With r²SCAN, we obtain for missing O atom with F added, near the boundary of amorphous HfO2 on amorphous Al2O3 (at a depth of 5.5 Å in amorphous HfO2 from interface 1) (remark: one site in one model; a lower structure may be missing; includes a wider rearrangement of the stack; not checked against measurements) a binding energy (positive if bound) relative to interstitial F 5.2 Å into the amorphous HfO2 (Fermi level at the VBM of amorphous HfO2) of 1.03 eV and a binding energy (positive if bound) relative to interstitial F 5.2 Å into the amorphous HfO2 (Fermi level at mid-gap of amorphous HfO2) of 1.03 eV.